Calculated properties

With harmonic transition-state theory on RPBE//rev-vdW-DF2, we obtain for the reaction CH3CO* → CH3C* + O* on Rh(111) a 200 °C forward rate constant, log10(k/s⁻¹) of -3.0, a 300 °C forward rate constant, log10(k/s⁻¹) of -0.3, a 400 °C forward rate constant, log10(k/s⁻¹) of 1.6 and a log10(k_rev/s⁻¹) at 300 °C, per site at unit coverages of -1.5.

With harmonic transition-state theory on RPBE//rev-vdW-DF2, we obtain for the reaction of adsorbed cyclo[C(CHCH3)CHCH(O)CHCH] with adsorbed O to adsorbed cyclo[C(CCH3)CHCH(O)CHCH] and OH on Ru(10-11) (remark: a lower path, on which other bonds change too, may exist) a log10 of the forward rate constant in s⁻¹ at 200 °C, per site at unit coverages of -1.5, a log10 of the forward rate constant in s⁻¹ at 300 °C, per site at unit coverages of 1.1, a log10 of the forward rate constant in s⁻¹ at 400 °C, per site at unit coverages of 2.9 and a log10(k_rev/s⁻¹) at 300 °C, per site at unit coverages of 3.9.

With harmonic transition-state theory on rev-vdW-DF2, we obtain for the reaction N(CH3)2* → CH3NCH2* + H* on Mo(110) (remark: this method missed its lab check on barriers) a 200 °C forward rate constant, log10(k/s⁻¹) of 7.1, a 300 °C forward rate constant, log10(k/s⁻¹) of 8.1, a 400 °C forward rate constant, log10(k/s⁻¹) of 8.8 and a log10(k_rev/s⁻¹) at 300 °C, per site at unit coverages of 0.2.

With harmonic transition-state theory on r²SCAN+rVV10//rev-vdW-DF2, we obtain for H* + Ta(CH3)Br4* → CH4* + TaBr4* on Al-terminated Al3Ta(110) (remark: the same calculation in rev-vdW-DF2 missed its lab check on barriers; a lower minimum lies just before the saddle) a log10 of the forward rate constant in s⁻¹ at 200 °C, per site at unit coverages of 5.9, a log10 of the forward rate constant in s⁻¹ at 300 °C, per site at unit coverages of 7.1 and a log10 of the forward rate constant in s⁻¹ at 400 °C, per site at unit coverages of 7.9.

Calculations on the reaction Ir(acac)(CO)2* → Ir(CH3C(O)CC(CH3)O)(CO)2* + H* on Ir(111) precovered with 1.2 acac per nm² (1.61 nm² cell, acac: acetylacetonate) with harmonic transition-state theory on rev-vdW-DF2 (remark: this method missed its lab check on clean surfaces' barriers; may be too fast, as any rise to the separated fragments isn't counted) yield a 200 °C forward rate constant, log10(k/s⁻¹) of 5.2, a 300 °C forward rate constant, log10(k/s⁻¹) of 6.4, a 400 °C forward rate constant, log10(k/s⁻¹) of 7.3 and a log₁₀ of the reaction probability per gas-surface collision at 300 °C, without blocking by the layer of 0.0.

With harmonic transition-state theory on optB88-vdW//rev-vdW-DF2, we obtain for the reaction COOH* → CO* + OH* on Mo/Si-terminated tetragonal MoSi2(110) (remark: the same calculation in rev-vdW-DF2 missed its lab check on barriers) a 200 °C forward rate constant, log10(k/s⁻¹) of 8.1, a 300 °C forward rate constant, log10(k/s⁻¹) of 9.1, a 400 °C forward rate constant, log10(k/s⁻¹) of 9.8 and a log10(k_rev/s⁻¹) at 300 °C, per site at unit coverages of -3.7.

With harmonic transition-state theory on r²SCAN+rVV10//rev-vdW-DF2, we obtain for the conversion of Al(N(CH3)2)3* and ScBr3* into Al(N(CH3)2)3Br* and ScBr2* on aluminum/scandium-terminated Al3Sc(111) (remark: the same calculation in rev-vdW-DF2 missed its lab check on barriers) a log10 of the forward rate constant in s⁻¹ at 200 °C, per site at unit coverages of -1.9, a log10 of the forward rate constant in s⁻¹ at 300 °C, per site at unit coverages of 0.5, a log10 of the forward rate constant in s⁻¹ at 400 °C, per site at unit coverages of 2.3 and a log10(k_rev/s⁻¹) at 300 °C, per site at unit coverages of 10.6.

With harmonic transition-state theory on rev-vdW-DF2, we obtain for splitting of chemisorbed SiF3CH3 into adsorbed SiF2CH3 and a fluorine adatom on Si-terminated C54-type TiSi2(111) (remark: this method missed its lab check on barriers) a 200 °C forward rate constant, log10(k/s⁻¹) of 1.7, a 300 °C forward rate constant, log10(k/s⁻¹) of 3.5, a 400 °C forward rate constant, log10(k/s⁻¹) of 4.7, a log10(k_rev/s⁻¹) at 300 °C, per site at unit coverages of 5.3 and a reactive sticking coefficient at 300 °C (log10) of -10.0.